{"formula": "PtRhRuNb", "sg": "Pmmm", "xc": "r²SCAN", "ε2^inter(3 eV)": 33, "ε2^inter(5 eV)": 8.2}
{"formula": "C11H9N5O8", "sg": "Cc", "xc": "r2SCAN+rVV10", "electron effective mass [m₀]": 16.00}
{"formula": "Mg2Pt5CuB2", "sg": "P4/mbm", "xc": "r²SCAN", "average QTAIM charge of Mg [e]": 1.67, "average QTAIM charge of Pt [e]": -0.79, "average QTAIM charge of Cu [e]": 0.25, "average QTAIM charge of B [e]": 0.18}
{"formula": "Bi2Au2Sr", "sg": "I4/mmm", "xc": "r2SCAN+rVV10", "unscreened Drude plasma energy [eV]": 5.58, "smallest eigenvalue of the unscreened plasma frequency tensor [eV]": 1.88, "lowest plasmon frequency [eV]": 11.46, "percentage of solar radiation absorbed by an opaque slab [%]": 40, "visible transmittance T_vis at a film thickness of 10 nm [%]": 26, "energy width ΔE of the hyperbolic window [eV]": 0.81}
{"formula": "OsNF3", "sg": "Cmcm", "xc": "r2SCAN+rVV10", "magnetic moment [μ_B/atom]": 0.00}
{"formula": "Zn5Au4", "sg": "I4/mmm", "xc": "r²SCAN", "real part of the dielectric function at 633 nm": -23, "ε2 at 633 nm": 16}
{"formula": "CdPrCsTe3", "sg": "Cmcm", "xc": "HSE", "remark": "4f levels left out", "calculated Eg [eV]": 2.14}
{"formula": "magnesium dititanate (MgTi2O5)", "sg": "Cmc2_1", "xc": "r²SCAN", "DOS effective mass md* of the conduction band [m₀]": 4.3, "CB effective density of states at 300 K [cm⁻³]": 2.2e+20, "CB1–CB2 separation [eV]": 0.08, "effective mass of a hole (m*h) [m₀]": 2.7, "density-of-states mass md* for holes [m₀]": 4.9, "300 K effective density of valence-band states NV [cm⁻³]": 2.7e+20}
{"formula": "Cr2O5", "sg": "P212121", "xc": "HSE", "largest sphere-integrated Cr moment magnitude [μB]": 1.91, "largest sphere-integrated O moment magnitude [μB]": 0.42}
{"formula": "Ga3Ni2Co3", "sg": "Pm", "xc": "r²SCAN", "average QTAIM charge of Co [e]": -0.05, "average QTAIM charge of Ni [e]": -0.34, "average QTAIM charge of Ga [e]": 0.27}
{"formula": "Ga2CoLa2", "sg": "P-1", "xc": "r²SCAN", "d ln μ/d ln V of the magnetic moment μ": 5.98, "bulk modulus [GPa]": 51.0}
{"formula": "C12H8N2O4Pd", "sg": "P2_1/c", "xc": "HSE", "calculated lowest direct bandgap [eV]": 3.53, "calculated band-gap energy (incl. SOC) [eV]": 3.50}